{"compound": "monolayer of SnS-type PbSnTe2 whose upper sublayer holds Sn and Te and whose lower sublayer holds Pb and Te", "system": "in a form with no polar shift, on the polar form's lattice", "method": "HSE06 on r²SCAN+rVV10 geometries", "remark": "not checked against measurements", "energy referenced to the polar state [meV per 4-atom cell]": 7.88}
{"compound": "monolayer of SnS-type SiGeSe2 whose upper sublayer holds Si and Se and whose lower sublayer holds Ge and Se", "system": "in a form with the polar displacement turned along the zigzag axis, on the polar form's lattice", "method": "DFT-r2SCAN", "remark": "not checked against measurements; the gap closes away from the polar form, so it's sensitive to the k-mesh", "energy referenced to the polar state [meV per 4-atom cell]": 1010.01}
{"compound": "monolayer of SnS-type SnGeS2 whose upper sublayer holds Ge and S and whose lower sublayer holds Sn and S", "system": "lowest form kept from a search in a 2×2 cell, on the polar form's lattice, space group P1", "method": "r²SCAN+rVV10", "remark": "not checked against measurements; only roughly relaxed, and may have returned to the polar or another known form", "energy referenced to the polar state [meV per 4-atom cell]": 73.00, "absolute potential difference between the vacua on its two sides [V]": 0.55, "thickness measured from the bottom atomic plane to the top atomic plane [Å]": 3.22}